pair of neutral Si and P atoms in vacuum, lowest-lying state found, unrestricted orbitals by scalar-relativistic r2SCAN => net number of unpaired spins (1.6 Å apart) 1, net number of unpaired spins (1.8 Å apart) 1
pair of neutral Be and Tc atoms in vacuum, lowest-lying state found, unrestricted orbitals by scalar-relativistic MP2 (remark: less sure, as one determinant describes the pair poorly; unlike r2SCAN's) => net number of unpaired spins (2 Å apart) 5
an isolated pair of neutral Rh and Ta atoms, lowest electronic state found, spin-unrestricted by scalar-relativistic LDA (remark: unlike r2SCAN's) => net number of unpaired spins (0.35 Å apart) 0.00, net number of unpaired spins (0.6 Å apart) 2, net number of unpaired spins (1.2 Å apart) 2
pair of neutral Tc and La atoms in vacuum, lowest-lying state found, unrestricted orbitals by scalar-relativistic r2SCAN => net number of unpaired spins (1.6 Å apart) 0.00, net number of unpaired spins (1.8 Å apart) 0.00, net number of unpaired spins (2 Å apart) 2
pair of neutral Na and Sn atoms in vacuum, lowest-lying state found, unrestricted orbitals by scalar-relativistic LDA (remark: unlike r2SCAN's) => net number of unpaired spins (1.1 Å apart) 1
pair of neutral Ne and Rb atoms in vacuum, lowest-lying state found, unrestricted orbitals by scalar-relativistic r2SCAN => net number of unpaired spins (1.1 Å apart) 1, net number of unpaired spins (1.2 Å apart) 1, net number of unpaired spins (1.3 Å apart) 1, net number of unpaired spins (1.4 Å apart) 1, net number of unpaired spins (1.5 Å apart) 1, net number of unpaired spins (1.6 Å apart) 1
an isolated pair of neutral Mg and Cs atoms, lowest electronic state found, spin-unrestricted by scalar-relativistic r2SCAN (remark: spin-contaminated, so the true ground state's may differ) => net number of unpaired spins (0.8 Å apart) 1, net number of unpaired spins (1.1 Å apart) 1
pair of neutral Cs and La atoms in vacuum, lowest-lying state found, unrestricted orbitals by scalar-relativistic Hartree-Fock (remark: unlike r2SCAN's) => net number of unpaired spins (1.6 Å apart) 4, net number of unpaired spins (1.8 Å apart) 2, net number of unpaired spins (2.6 Å apart) 4, net number of unpaired spins (3 Å apart) 2
pair of neutral Co and Se atoms in vacuum, lowest-lying state found, unrestricted orbitals by scalar-relativistic r2SCAN => net number of unpaired spins (0.25 Å apart) 1, net number of unpaired spins (0.3 Å apart) 1, net number of unpaired spins (0.35 Å apart) 3, net number of unpaired spins (0.4 Å apart) 3, net number of unpaired spins (0.45 Å apart) 3, net number of unpaired spins (0.5 Å apart) 3
pair of neutral Co and Cu atoms in vacuum, lowest-lying state found, unrestricted orbitals by scalar-relativistic PBE0 (remark: unlike r2SCAN's) => net number of unpaired spins (0.5 Å apart) 0.00, net number of unpaired spins (0.9 Å apart) 0.00
pair of neutral Na and Au atoms in vacuum, lowest-lying state found, unrestricted orbitals by scalar-relativistic Hartree-Fock (remark: unlike r2SCAN's) => net number of unpaired spins (1.2 Å apart) 2
pair of neutral F and Ar atoms in vacuum, lowest-lying state found, unrestricted orbitals by scalar-relativistic Hartree-Fock (remark: unlike r2SCAN's) => net number of unpaired spins (0.1 Å apart) 3, net number of unpaired spins (0.15 Å apart) 1, net number of unpaired spins (0.2 Å apart) 1, net number of unpaired spins (0.25 Å apart) 1, net number of unpaired spins (0.4 Å apart) 3
isolated Mo⁰–Mo⁰ atom pair, lowest-lying state found, unrestricted orbitals by scalar-relativistic r2SCAN => net number of unpaired spins (0.9 Å apart) 0.00, net number of unpaired spins (1 Å apart) 0.00
an isolated pair of neutral Ca and Nb atoms, lowest electronic state found, spin-unrestricted by scalar-relativistic r2SCAN => net number of unpaired spins (1.2 Å apart) 3, net number of unpaired spins (1.3 Å apart) 3, net number of unpaired spins (1.4 Å apart) 3, net number of unpaired spins (1.5 Å apart) 3, net number of unpaired spins (1.6 Å apart) 3, net number of unpaired spins (1.8 Å apart) 5
an isolated pair of neutral S atoms, lowest electronic state found, spin-unrestricted by scalar-relativistic PBE0 (remark: unlike r2SCAN's) => net number of unpaired spins (0.4 Å apart) 2, net number of unpaired spins (0.45 Å apart) 2, net number of unpaired spins (0.5 Å apart) 2, net number of unpaired spins (0.6 Å apart) 2, net number of unpaired spins (0.7 Å apart) 2
pair of neutral V and Os atoms in vacuum, lowest-lying state found, unrestricted orbitals by scalar-relativistic r2SCAN => net number of unpaired spins (0.7 Å apart) 1, net number of unpaired spins (0.8 Å apart) 1, net number of unpaired spins (0.9 Å apart) 1, net number of unpaired spins (1 Å apart) 1, net number of unpaired spins (1.1 Å apart) 1, net number of unpaired spins (1.2 Å apart) 1
an isolated pair of neutral In and Au atoms, lowest electronic state found, spin-unrestricted by scalar-relativistic LDA (remark: unlike r2SCAN's) => net number of unpaired spins (0.6 Å apart) 2
pair of neutral Br and Tl atoms in vacuum, lowest-lying state found, unrestricted orbitals by scalar-relativistic r2SCAN (remark: spin-contaminated, so the true ground state's may differ) => net number of unpaired spins (0.45 Å apart) 0.00, net number of unpaired spins (0.5 Å apart) 0.00
an isolated pair of neutral Al and Ti atoms, lowest electronic state found, spin-unrestricted by scalar-relativistic LDA (remark: unlike r2SCAN's) => net number of unpaired spins (0.8 Å apart) 1, net number of unpaired spins (1.8 Å apart) 1
pair of neutral Ti and Ru atoms in vacuum, lowest-lying state found, unrestricted orbitals by scalar-relativistic Hartree-Fock (remark: unlike r2SCAN's) => net number of unpaired spins (0.45 Å apart) 2, net number of unpaired spins (0.5 Å apart) 2
an isolated pair of neutral Ti and Rb atoms, lowest electronic state found, spin-unrestricted by scalar-relativistic r2SCAN => net number of unpaired spins (0.7 Å apart) 3, net number of unpaired spins (0.8 Å apart) 3, net number of unpaired spins (0.9 Å apart) 3, net number of unpaired spins (1 Å apart) 3, net number of unpaired spins (1.1 Å apart) 5, net number of unpaired spins (1.2 Å apart) 3
an isolated pair of neutral He and Au atoms, lowest electronic state found, spin-unrestricted by scalar-relativistic r2SCAN => net number of unpaired spins (0.8 Å apart) 1, net number of unpaired spins (0.9 Å apart) 1, net number of unpaired spins (1 Å apart) 1, net number of unpaired spins (1.1 Å apart) 1, net number of unpaired spins (1.2 Å apart) 1, net number of unpaired spins (1.3 Å apart) 1
pair of neutral Ta and Pt atoms in vacuum, lowest-lying state found, unrestricted orbitals by scalar-relativistic r2SCAN => net number of unpaired spins (0.45 Å apart) 3, net number of unpaired spins (0.5 Å apart) 1, net number of unpaired spins (0.6 Å apart) 1, net number of unpaired spins (0.7 Å apart) 1, net number of unpaired spins (0.8 Å apart) 3, net number of unpaired spins (0.9 Å apart) 3
pair of neutral K and Sb atoms in vacuum, lowest-lying state found, unrestricted orbitals by scalar-relativistic r2SCAN => net number of unpaired spins (1.3 Å apart) 0.00, net number of unpaired spins (1.4 Å apart) 0.00, net number of unpaired spins (1.5 Å apart) 0.00, net number of unpaired spins (1.6 Å apart) 0.00, net number of unpaired spins (1.8 Å apart) 0.00, net number of unpaired spins (2 Å apart) 0.00
pair of neutral Ca and La atoms in vacuum, lowest-lying state found, unrestricted orbitals by scalar-relativistic r2SCAN (remark: spin-contaminated, so the true ground state's may differ) => net number of unpaired spins (0.4 Å apart) 1, net number of unpaired spins (0.45 Å apart) 1, net number of unpaired spins (2.4 Å apart) 3, net number of unpaired spins (2.6 Å apart) 3, net number of unpaired spins (2.8 Å apart) 3
pair of neutral O and Cs atoms in vacuum, lowest-lying state found, unrestricted orbitals by scalar-relativistic r2SCAN => net number of unpaired spins (0.5 Å apart) 1, net number of unpaired spins (0.6 Å apart) 1, net number of unpaired spins (0.7 Å apart) 1, net number of unpaired spins (0.8 Å apart) 1, net number of unpaired spins (0.9 Å apart) 1, net number of unpaired spins (1 Å apart) 1
pair of neutral Ne and Mn atoms in vacuum, lowest-lying state found, unrestricted orbitals by scalar-relativistic Hartree-Fock (remark: unlike r2SCAN's) => net number of unpaired spins (0.35 Å apart) 1, net number of unpaired spins (0.4 Å apart) 3, net number of unpaired spins (0.9 Å apart) 3, net number of unpaired spins (1.2 Å apart) 5, net number of unpaired spins (1.3 Å apart) 5
pair of neutral Nb and Xe atoms in vacuum, lowest-lying state found, unrestricted orbitals by scalar-relativistic r2SCAN => net number of unpaired spins (1.4 Å apart) 5, net number of unpaired spins (1.5 Å apart) 5, net number of unpaired spins (1.6 Å apart) 5, net number of unpaired spins (1.8 Å apart) 5, net number of unpaired spins (2 Å apart) 5, net number of unpaired spins (2.2 Å apart) 5
pair of neutral Ag and W atoms in vacuum, lowest-lying state found, unrestricted orbitals by scalar-relativistic PBE0 (remark: unlike r2SCAN's) => net number of unpaired spins (0.4 Å apart) 3
an isolated pair of neutral Ca and Fe atoms, lowest electronic state found, spin-unrestricted by scalar-relativistic Hartree-Fock (remark: unlike r2SCAN's) => net number of unpaired spins (1.1 Å apart) 2, net number of unpaired spins (1.2 Å apart) 2, net number of unpaired spins (1.3 Å apart) 2, net number of unpaired spins (1.5 Å apart) 4, net number of unpaired spins (1.6 Å apart) 4, net number of unpaired spins (1.8 Å apart) 4
pair of neutral Ti and Zr atoms in vacuum, lowest-lying state found, unrestricted orbitals by scalar-relativistic CCSD(T) (remark: less sure, as one determinant describes the pair poorly; unlike r2SCAN's) => net number of unpaired spins (1.6 Å apart) 2
pair of neutral Be and Cr atoms in vacuum, lowest-lying state found, unrestricted orbitals by scalar-relativistic MP2 (remark: unlike r2SCAN's) => net number of unpaired spins (0.125 Å apart) 2, net number of unpaired spins (0.15 Å apart) 2, net number of unpaired spins (0.2 Å apart) 2, net number of unpaired spins (0.25 Å apart) 2, net number of unpaired spins (0.3 Å apart) 2, net number of unpaired spins (0.4 Å apart) 2